formula & symmetry & system & functional & result \\
\hline
AgTa2F12 & P-1 & - & r2SCAN+rVV10 & wavenumber shift per unit pressure of the highest-lying mode 2.1 cm-1/GPa; Grueneisen coefficient of the highest-lying vibrational mode 0.06; lowest mode Grüneisen parameter γ$_{i}$, excluding modes below 50 cm-1 -0.1; bulk modulus of elasticity 21 GPa \\
ordered Hf$_{0.25}$Zr$_{0.75}$O$_{2}$ & P-1, triclinic & - & r2SCAN meta-GGA & phonon cut-off frequency ν$_{max}$ 804 1/cm; ω$_{LO}$,max at Γ 804 1/cm; average phonon wavenumber 373 1/cm; Debye temperature from the mean phonon frequency 716 K; largest gap in the phonon spectrum 0 1/cm; vibrational energy at 0 K 69.4 meV atom⁻¹ \\
Mg2AgAu4Zn & P4/mmm & - & r2SCAN meta-GGA & maximum phonon energy 33 meV \\
NbNaSe$_{2}$ & P6$_{3}$/mmc, hexagonal & temperature: 300 K & r2SCAN meta-GGA & median heat-carrier speed in the most thermally conductive direction 2.0 km s⁻¹; median heat-carrier lifetime in the most thermally conductive direction 13 ps \\
AlFeCoO$_{4}$ & P4$_{1}$22, tetragonal & - & r2SCAN+U and HSE06 & k²_max (thickness-shear mode) 0.0 %; largest thin-film piezoelectric coefficient e$_{31}$,f 0.02 C m⁻²; energy-harvesting figure of merit FOM_max 0 GPa \\
beta-Na2S2 & P63/mmc & holes & r2SCAN + spin-orbit coupling & absolute Seebeck coefficient S(T = 300 K) at doping level N = 1e+18 cm⁻³ 663 uV/K; absolute Seebeck coefficient S(T = 300 K) at doping level N = 1e+19 cm⁻³ 466 uV/K; absolute Seebeck coefficient S(T = 300 K) at doping level N = 1e+20 cm⁻³ 279 uV/K; absolute Seebeck coefficient S(T = 300 K) at doping level N = 1e+21 cm⁻³ 124 uV/K \\
BaNi$_{2}$As$_{2}$O$_{8}$ & R-3, rhombohedral & temperature: 300 K & r2SCAN+U & lattice contribution to the thermal conductivity parallel to a 4.6 W/m·K; b-axis lattice thermal conductivity 4.6 W/m·K; phonon thermal conductivity parallel to c 1.8 W/m·K \\
tricalcium uranate & R-3, rhombohedral & holes & HSE06 + spin-orbit coupling & absolute Seebeck coefficient S(T = 600 K) at doping level N = 1e+18 cm⁻³ 730 uV/K; absolute Seebeck coefficient S(T = 600 K) at doping level N = 1e+19 cm⁻³ 532 uV/K; absolute Seebeck coefficient S(T = 600 K) at doping level N = 1e+20 cm⁻³ 336 uV/K; absolute Seebeck coefficient S(T = 600 K) at doping level N = 1e+21 cm⁻³ 152 uV/K \\